DFT results

crystal & symmetry & theory & calculated band gap [eV] \\
\hline
tetragonal lanthanum platinum oxide La$_2$PtO$_2$ & I4/mmm, no. 139 & DFT (r2SCAN) & 1.36 \\